DFT results

Crystal, Space group, Method, vt (polycrystal) [km/s], θD from elastic constants [K]
Zn2SiGeP4, I-4, r2SCAN meta-GGA, 3.887, 477.3
Ta11NbSe48I4, P2, DFT (PBEsol), 1.136, 127.9
PtPd5Mg2B, I4mm, PET-OMat-S (machine-learned potential), 2.388, 324.0
Al5Co2RhRu2, Pm, PET-OMat-S (machine-learned potential), 3.906, 551.8
Zr7HfN4, P3m1, PET-OMAD-S (machine-learned potential), 3.139, 414.7
W3TaN4, C2, MACE-MPA-0 (machine-learned potential), 2.865, 439.5
Cs3K3Te2SSe3, R3, DFT (PBEsol), 1.383, 134.1
Cd2Li2RbCsTe4, C222, PBEsol+D3, 1.606, 168.8